First-principles data

With PET-MAD-S 1.6 (machine-learned potential), we obtain for Li4AgCu in Amm2 (remark: doubtful: the cell and its end members may not have kept one structure) an enthalpy of mixing ΔH_mix from the Amm2 end members Ag₅Cu and Li₅Cu of -92.54 meV atom⁻¹.